With PBEsol, we obtain for La$_{2}$AgMg (space group Amm2) (remark: without LO-TO splitting) a top zone-centre optical mode of 229 cm^-1. With PET-OMat-S (machine-learned potential), we obtain for Sc$_{2}$C (space group P-3m1) ((0001) plane strained biaxially by -0.5%) (remark: without LO-TO splitting) a top zone-centre optical mode of 458 cm^-1. Calculations on Ba$_{4}$Ge$_{3}$O$_{10}$ (space group I4/mmm) (uniaxial [110] strain of +0.75%) with rigid-ion Morse (force field) (remark: without LO-TO splitting) yield a top zone-centre optical mode of 715 cm^-1. Calculations on InAgCl4 (space group I-4) with HSE06 (remark: doubtful: it relaxed to a cell whose proportions differ from the given one's by over 8%; without LO-TO splitting) yield a top zone-centre optical mode of 317 cm^-1.